Crystal, System, Functional, Remark, Maximum total electron-impact ionization cross section [Å²]
gaseous MgCp(OSiMe3), name: (cyclopentadienyl)(trimethylsiloxo)magnesium, binary-encounter-Bethe (BEB) theory on G0W0 levels//ωB97X-D3(BJ), this method missed its lab check, 29.3
gaseous SnHEt2, name: diethylhydridotin, binary-encounter-Bethe (BEB) theory on Hartree-Fock orbitals with an ωB97M-V threshold, this method missed its lab check, 15.9